Simulation summary

Q: What does PBE give for monoclinic WP2?
A: The electronic density of states near the Fermi level (within about 0.2 eV) is 0.296 states/eV per atom.

Task: estimate the PET-OMAD-S (machine-learned potential) result for orthorhombic TiSnS4(110) (Imma) (film 7.5 angstroms in thickness).
Answer: E_surf 0.38 J/m^2

Task: estimate the PBEsol result for AuCuSn2 (P-3m1).
Answer: frequency of the lowest Γ-point optical mode (negative values denote imaginary frequencies) 83.92 cm⁻¹

Q: What does PBE+D3 give for the (11-20) surface of Ga4AlSb5 (R3m) (6.5 Å film) (remark: doubtful: it includes the strain energy of another functional's geometry)?
A: The E_surf is 0.67 J/m^2.

Task: estimate the PBE result for HgSnCO (R3m).
Answer: unit cell dimension a 3.618 Å, unit-cell parameter c 18.20 Å, density 8.387 g/cc, mean nearest-neighbour distance 2.109 Å and minimum interatomic distance 2.036 Å

Task: estimate the vdW-DF result for a two-dimensional structure of monoclinic MoSSe (Cm) (5L) (remark: doubtful).
Answer: ionization energy 5.34 eV

Q: What does PBEsol give for substitutional indium on the gold site in rhombohedral Au2CuSn3 (R-3c) (In doping level: 25%) (remark: doubtful)?
A: The unit-cell parameter c is 15.90 Å.

Q: What does PBEsol give for a neutral missing nitrogen atom (site 1 of 4) in monoclinic Hf4ZrCN4 (Cm) (30-atom simulation cell, with respect to the elemental phases)?
A: The ΔEf is 3.52 eV.

Q: What does LDA give for substitutional arsenic on the carbon site (site 3 of 8) in 24R-SiC (R3m) (As doping level: 12.5%) (remark: doubtful)?
A: The net spin magnetisation per cell is 0.105 μ_B and the highest spin magnetic moment among all atomic sites is 0.015 μ_B.

Q: What does optB88-vdW give for monoclinic RuNiSi2(100) (P2_1) (film 4.6 angstroms in thickness) (remark: doubtful: it includes the strain energy of another functional's geometry)?
A: The E_surf is 2.51 J/m^2.

Q: What does PBE give for trigonal CoNiCu(11-20) (P3m1) (film 6.3 angstroms in thickness)?
A: The electronic density of states near the Fermi level (within about 0.2 eV) is 1.150 states/eV per atom, the spin polarization around the Fermi energy is -70.62 % and the highest spin magnetic moment among all atomic sites is 1.875 μ_B.

Task: estimate the rev-vdW-DF2 result for monoclinic Zr2WTiSe8 (C2/m).
Answer: average layer spacing d_avg 6.141 Å

Q: What does PBE give for tetragonal SrSc2HfGe2 (I4mm)?
A: The electronic density of states near the Fermi level (within about 0.2 eV) is 1.218 states/eV per atom.

Task: estimate the PBEsol result for orthorhombic KI (Immm) (with -2.25% equibiaxial strain applied parallel to (110)).
Answer: theoretical max. energy gap near EF 3.896 eV and theoretical HOMO-LUMO gap 3.896 eV
In the lab, unstrained KI (Fm-3m) shows a band gap of 6.3 eV.

Q: What does LDA give for rhombohedral In4Te3(10-11) (R-3m) (film 11.1 angstroms in thickness)?
A: The theoretical band gap is 0.00 eV.
When bulk In4Te3 (In4Se3 type, orthorhombic, Pnnm) is measured, the band gap is 0.48 eV (direct).

Task: estimate the LDA result for substitutional silicon on the bismuth site in trigonal GaAlSbBi (P3m1) (with 11.1% silicon and +0.75% equibiaxial strain parallel to (0001) in the ordered crystal's frame).
Answer: theoretical HOMO-LUMO gap 0.000 eV